[ωB97M-V without VV10//ωB97X-D3(BJ)] gaseous SiF3(hfac), name: trifluoro(hexafluoroacetylacetonato)silane: molecular dipole moment = 2.40 D
[ωB97X-D3(BJ)] gaseous WO(SiHCl2)Cl3: molecular dipole moment = 0.49 D
[scalar-relativistic r2SCAN] an isolated pair of neutral Be and Sn atoms, lowest electronic state found, positive if the Sn end is positive: dipole moment with the atoms 0.125 Å apart = -0.10 D, dipole moment with the atoms 0.15 Å apart = -0.10 D, dipole moment with the atoms 0.2 Å apart = 0.32 D, dipole moment with the atoms 0.25 Å apart = 0.46 D, dipole moment with the atoms 0.3 Å apart = 0.25 D, dipole moment with the atoms 0.35 Å apart = 0.05 D
[scalar-relativistic r2SCAN] free pair of neutral oxygen and neon atoms, lowest electronic state found, positive if the Ne end is positive: dipole moment with the atoms 1.3 Å apart = 2.52 D, dipole moment with the atoms 1.4 Å apart = 2.17 D, dipole moment with the atoms 1.5 Å apart = 1.24 D, dipole moment with the atoms 1.6 Å apart = 0.97 D, dipole moment with the atoms 1.8 Å apart = 0.57 D, dipole moment with the atoms 2 Å apart = 0.32 D
[PBE0-D3(BJ)] gaseous [GaCl2(NEtMe)]2: μ = 1.18 D, orbital energy of the HOMO = -8.26 eV, calculated HOMO–LUMO gap = 7.49 eV, ZPE correction to the electronic energy = 606.0 kJ mol⁻¹, S°(298 K) = 618 J/(mol K), harmonic wavenumber of the strongest infrared band = 432 1/cm
[scalar-relativistic r2SCAN] free pair of neutral calcium and scandium atoms, lowest electronic state found, positive if the Sc end is positive: dipole moment with the atoms 1.1 Å apart = 0.23 D, dipole moment with the atoms 1.2 Å apart = 0.14 D, dipole moment with the atoms 1.3 Å apart = -0.07 D, dipole moment with the atoms 1.4 Å apart = -0.32 D, dipole moment with the atoms 1.5 Å apart = -0.58 D, dipole moment with the atoms 1.6 Å apart = -0.82 D
[rev-vdW-DF2] gaseous Ti(C14H18Si2)(NEt2)2 (C14H18Si2 has SMILES C[Si]1(C)c2ccc[c-]2[Si](C)(C)c2ccc[c-]21), from the crystal with space group P21/c, 4 formula units per primitive cell, hypothetical packing copied from the Zr analogue: molecular dipole moment = 2.41 D, average Ti–N bond length = 1.932 Å, average Ti–C bond length = 2.764 Å
[ωB97X-D3(BJ)] gaseous MoHCp2I: molecular dipole moment = 5.73 D
[PBE0-D3(BJ)] gaseous GeMe3(OSiMe3): μ = 1.36 D, orbital energy of the HOMO = -7.50 eV, calculated HOMO–LUMO gap = 7.16 eV, ZPE correction to the electronic energy = 591.6 kJ mol⁻¹, S°(298 K) = 538 J/(mol K), harmonic wavenumber of the strongest infrared band = 999 1/cm
[scalar-relativistic r2SCAN] free pair of neutral boron and palladium atoms, lowest electronic state found, positive if the Pd end is positive: dipole moment with the atoms 0.125 Å apart = 0.47 D, dipole moment with the atoms 0.15 Å apart = 0.46 D, dipole moment with the atoms 0.2 Å apart = -1.09 D, dipole moment with the atoms 0.25 Å apart = 0.35 D, dipole moment with the atoms 0.3 Å apart = 0.04 D, dipole moment with the atoms 0.35 Å apart = -0.57 D
[scalar-relativistic r2SCAN] an isolated pair of neutral Cl and Cd atoms, lowest electronic state found, positive if the Cd end is positive: dipole moment with the atoms 0.7 Å apart = -0.39 D, dipole moment with the atoms 0.8 Å apart = 0.47 D, dipole moment with the atoms 0.9 Å apart = 0.31 D, dipole moment with the atoms 1 Å apart = 0.14 D, dipole moment with the atoms 1.1 Å apart = 0.03 D, dipole moment with the atoms 1.2 Å apart = -0.03 D
[scalar-relativistic r2SCAN] an isolated pair of neutral Li and Mg atoms, lowest electronic state found, positive if the Mg end is positive: dipole moment with the atoms 0.6 Å apart = 0.39 D, dipole moment with the atoms 0.7 Å apart = 0.23 D, dipole moment with the atoms 0.8 Å apart = -0.05 D, dipole moment with the atoms 0.9 Å apart = -0.37 D, dipole moment with the atoms 1 Å apart = -0.69 D, dipole moment with the atoms 1.1 Å apart = -0.97 D
[scalar-relativistic r2SCAN] free pair of neutral beryllium and neon atoms, lowest electronic state found, positive if the Ne end is positive: dipole moment with the atoms 0.05 Å apart = 0.12 D, dipole moment with the atoms 0.07 Å apart = -0.93 D, dipole moment with the atoms 0.1 Å apart = -1.72 D, dipole moment with the atoms 0.125 Å apart = -2.35 D, dipole moment with the atoms 0.15 Å apart = -2.88 D, dipole moment with the atoms 0.2 Å apart = -0.78 D
[rev-vdW-DF2] gaseous Er(iPr-guan)3, from the crystal with space group P-1, 2 formula units per primitive cell: molecular dipole moment = 0.02 D, average Er–N bond length = 2.355 Å
[PBE0-D3(BJ)] gaseous Ge(SiH3)4: μ = 0.00 D, orbital energy of the HOMO = -7.87 eV, calculated HOMO–LUMO gap = 7.40 eV, ZPE correction to the electronic energy = 261.4 kJ mol⁻¹, S°(298 K) = 455 J/(mol K), harmonic wavenumber of the strongest infrared band = 851 1/cm
[ωB97X-D3(BJ)] gaseous Mo(NH2NH)F5: molecular dipole moment = 6.46 D
[scalar-relativistic r2SCAN] free pair of neutral bromine and bismuth atoms, lowest electronic state found, positive if the Bi end is positive: dipole moment with the atoms 0.35 Å apart = -2.77 D, dipole moment with the atoms 0.4 Å apart = -0.94 D, dipole moment with the atoms 0.45 Å apart = 2.45 D, dipole moment with the atoms 0.5 Å apart = 1.90 D, dipole moment with the atoms 0.6 Å apart = -0.56 D, dipole moment with the atoms 0.7 Å apart = -3.36 D
[ωB97M-V without VV10//ωB97X-D3(BJ)] gaseous NbOCl2, name: dichlorooxoniobium: molecular dipole moment = 0.96 D
[PBE0-D3(BJ)] gaseous Cu(acac)(OH2), acac: acetylacetonato: μ = 2.43 D, orbital energy of the HOMO = -5.29 eV, calculated HOMO–LUMO gap = 4.46 eV, ZPE correction to the electronic energy = 362.0 kJ mol⁻¹, S°(298 K) = 453 J/(mol K), harmonic wavenumber of the strongest infrared band = 1653 1/cm
[scalar-relativistic r2SCAN] an isolated pair of neutral C and Ta atoms, lowest electronic state found, positive if the Ta end is positive: dipole moment with the atoms 1.1 Å apart = 0.65 D, dipole moment with the atoms 1.2 Å apart = 1.27 D, dipole moment with the atoms 1.3 Å apart = 2.02 D, dipole moment with the atoms 1.4 Å apart = 2.75 D, dipole moment with the atoms 1.5 Å apart = 3.19 D
[ωB97X-D3(BJ)] gaseous Sc(NH2NH)Cl2: molecular dipole moment = 5.60 D
[scalar-relativistic r2SCAN] free pair of neutral boron and zirconium atoms, lowest electronic state found, positive if the Zr end is positive: dipole moment with the atoms 0.9 Å apart = 4.11 D, dipole moment with the atoms 1 Å apart = 4.68 D, dipole moment with the atoms 1.1 Å apart = 1.40 D, dipole moment with the atoms 1.2 Å apart = 3.73 D, dipole moment with the atoms 1.3 Å apart = 4.90 D, dipole moment with the atoms 1.4 Å apart = 5.48 D
[ωB97X-D3(BJ)] gaseous triplet CuH(NH2)Cp (remark: a species has a lower, rearranged form; a species is a high-lying triplet, not what would really form): molecular dipole moment = 2.57 D
[scalar-relativistic r2SCAN] free pair of neutral technetium and lanthanum atoms, lowest electronic state found, positive if the La end is positive: dipole moment with the atoms 0.8 Å apart = 4.30 D, dipole moment with the atoms 0.9 Å apart = -2.44 D, dipole moment with the atoms 1 Å apart = 1.82 D, dipole moment with the atoms 1.1 Å apart = 0.77 D, dipole moment with the atoms 1.2 Å apart = 0.50 D, dipole moment with the atoms 1.3 Å apart = 0.77 D